DFT-r2SCAN predicts that bulk Ge (Fd-3m) containing Ga_Ge defects at a site fraction of 1.56% (6.8×10²⁰ cm⁻³) (periodic charge-neutral doping, pristine r2SCAN lattice constants, SOC not included, using the L-valley conduction band edge) (remark: not checked against measurements) has a distance of EF below the VB edge of 0.323 eV and a CBM position above EF of 0.746 eV. LAK on r2SCAN+rVV10 geometries gives tantalum-doped 2H-WSe2 (P63/mmc) at a doping level of 3.2×10²⁰ atoms/cm³ (2% W-site substitution) (bulk layered material, ordered neutral dopants, lattice constants fixed at pristine r2SCAN+rVV10 values, SOC neglected) (remark: not checked against measurements) a hole Fermi energy Ev − EF of the undoped host at equal hole density in the rigid-band approximation of 0.207 eV and a Fermi-level density of states N(EF) for the same number of holes in rigid host bands of 2.4e+21 per eV per cm³. TASK on r2SCAN geometries predicts that Si3Ge in the P-4m2 structure with 1.56% substitution of Ge by B (1.9×10²⁰ cm⁻³) (atomically ordered alloy, neutral dopants on a regular lattice, r2SCAN cell of the dopant-free crystal, SOC off) (remark: not checked against measurements) has a hole Fermi energy Ev − EF of the undoped host at equal hole density in the rigid-band approximation of 0.138 eV and a Fermi-level density of states N(EF) for the same number of holes in rigid host bands of 2.3e+21 per eV per cm³. HSE06 on r2SCAN geometries predicts that Si3Ge:Ga (P-4m2, 12.5% of Ge sites, [Ga] = 1.5×10²¹ cm⁻³) (atomically ordered alloy, neutral dopants on a regular lattice, r2SCAN cell of the dopant-free crystal, SOC off) (remark: not checked against measurements) has a hole Fermi energy Ev − EF of the undoped host at equal hole density in the rigid-band approximation of 0.423 eV and a Fermi-level density of states N(EF) for the same number of holes in rigid host bands of 5.9e+21 per eV per cm³.